Simulation summary

rev-vdW-DF2 predicts that CH$_2$CHCCH$_2$ adsorbed on O-precovered Rh(211) with 5.6 O atoms per nm² (1.07 nm² cell) (remark: this method missed its lab check on clean surfaces; the layer rearranges into a higher form than its reference, and a lower one may exist; the search may have missed a lower arrangement of the layer) has a formation energy relative to CH$_4$(g) and H$_2$(g) of 3.48 eV and an adsorption energy penalty vs. the clean surface (positive = weaker binding) of 0.56 eV. rev-vdW-DF2 gives SiHI$_2$ on the Si-terminated (111) facet of TiSi$_2$ (C54 structure) after preadsorption of 10.3 CH$_3$ per nm² (1.36 nm² cell) (remark: this method missed its lab check on clean surfaces; the surface itself rearranges; includes a transfer of charge that depends on the cell, and is probably overstated; the layer has a lower arrangement that the search missed; may include a further rebuilding of the surface) a formation energy w.r.t. HI(g) + SiH$_4$(g) + H$_2$(g) of -0.88 eV.